Calculations on tetragonal Mg4GaSn5 (space group P4/mmm, tetragonal) with TPSS yield a density of electronic states g(E) within roughly 0.2 eV on either side of the Fermi level of 0.421 states/eV per atom.
Calculations on rhombohedral Pb2HgSnS4 (space group R-3m, rhombohedral) with PET-OMAD-S (machine-learned potential) yield an E_form of -0.40 eV atom⁻¹.
With MACE-MPA-0 (machine-learned potential), we obtain for hexagonal Mn2Pb (space group P-62m, hexagonal) a C44 of 23.36 GPa, a Poisson's ratio (Hill) of 0.379, a polycrystalline P-wave velocity of 2.979 km s⁻¹, a polycrystalline transverse sound velocity of 1.315 km s⁻¹ and an elastic-constant Debye temperature TD of 167.9 K.
Calculations on hexagonal U3RuRh2Sn3 (space group P-6, hexagonal) (+1.5% biaxial strain in the (0001) plane, other dimensions held) with BEEF-vdW yield a density of electronic states g(E) within roughly 0.2 eV on either side of the Fermi level of 1.450 states/eV per atom, a DOS spin polarization near EF of 68.55 %, a maximum local spin moment of 2.194 Bohr magnetons, a strain energy per atom of 6.585 meV/atom and an average of the two in-plane principal stresses (tension taken as positive) of 3.418 GPa.
Calculations on KGaSnS4 (space group I-4) with r2SCAN yield a me* of 0.50 m_e.
With PBEsol, we obtain for tetragonal RuIrNi2Cu8 (space group I4/mmm, tetragonal) a density of electronic states g(E) within roughly 0.4 eV on either side of the Fermi level of 0.859 states/eV per atom, a GH of 69.93 GPa, a VRH-averaged elastic modulus E of 188.3 GPa, a C11 of 283.6 GPa, a C12 of 168.6 GPa and a C13 of 179.8 GPa.
With PBEsol, we obtain for trigonal Na2SnF6 (space group P-31m, trigonal) (remark: without LO-TO splitting) an ω_max(Γ) of 551 cm-1.
With SevenNet-0+D3(BJ) (machine-learned potential), we obtain for trigonal Sr3In3Ge2TaO14 (space group P321, trigonal) a C44 of 20.32 GPa, a Poisson's ratio (Hill) of 0.394, a polycrystalline P-wave velocity of 4.560 km s⁻¹, a polycrystalline transverse sound velocity of 1.906 km s⁻¹ and an elastic-constant Debye temperature TD of 259.6 K.